Computed values

We ran HSE06@PBE on BaO$_{6}$PbZr$_{2}$ in P4/mmm and found that its theoretical band gap is 4.73 eV.
When ordered MnSe$_{0.75}$Te$_{0.25}$ in Pmm2 is calculated with MACE-MPA-0 (machine-learned potential) (remark: without LO-TO splitting), the top zone-centre optical mode is 174 1/cm.
We ran DFT-LDA on h-BN in P63/mmc (+2.4% biaxial strain in the (0001) plane) and found that its strain energy is 34.18 meV atom⁻¹ and its average in-plane stress (tensile positive) is 25.26 GPa.
We ran DFT-LDA on rock-salt AlAs in Fm-3m and found that its near-Fermi-level density of states (DOS, window half-width ≈ 0.2 eV) is 0.406 states/eV per atom and its mean Fermi speed is 7.494 10⁵ m/s.
We ran PET-OMAD-S (machine-learned potential) on BIn$_{2}$Sb$_{3}$ in P-3m1 (under biaxial strain of +1% in the (11-20) plane) and found that its V/N is 23.5 Å³/atom.
When HfSnTe4 in I-4 (-2.4% biaxial strain in the (001) plane) is calculated with DFT (PBE), the strain energy is 1.326 meV atom⁻¹ and the average in-plane stress (tensile positive) is -0.196 GPa.
We ran PW91 on tetragonal BaCaSn2O6 in P4/mmm (remark: doubtful: it includes the strain energy of another functional's geometry) and found that its E$_{f}$ is -2.20 eV per atom.
When wurtzite GaSb in P6$_{3}$mc (under uniaxial strain of -1.5% in the [0001] direction) is calculated with DFT (PBE), the a-axis lattice constant is 4.394 Å, the cell parameter along the c axis is 7.111 Å, the density is 5.347 g/cm³, the mean nearest-neighbour distance is 2.677 Å, the minimum first-shell coordination distance d$_{min}$ of Ga is 2.677 Å and the longest Ga–X distance (X = first-shell neighbor) is 2.685 Å. When unstrained GaSb (F-43m) is measured, the density is 5.6137 g/cm³ (single crystal, 298 K).